Computed values

r2SCAN with spin-orbit coupling gives wurtzite AlAs (P63mc) a valley splitting of the valence edge in r2SCAN of 0.000 meV.
r2SCAN with spin-orbit coupling gives tetragonal Al2 Cd1 Sb4 Si1 (No. 121) a valley splitting of the valence edge in r2SCAN of 0.000 meV.